With HISS, we obtain for threefold-coordinated Si atom bonded to two Si and one O, close to the HfSiO₄/Si(001) interface (0.6 Å into the Si from interface 2, the lower (001) face of Si against HfSiO4, total charge 0, reaction: Si-F + H2O → Si-OH + HF) (remark: one path at one site in one model; not checked against measurements) an initial-state energy EIS referenced to the isolated neutral passivated dangling bond and H₂O(g) of -0.64 eV, an energy of the activated complex (ref. charge-neutral passivated site alone and free H₂O) of 1.46 eV and an energy of the final state with respect to the neutral passivated site alone and a free H₂O molecule of 0.37 eV.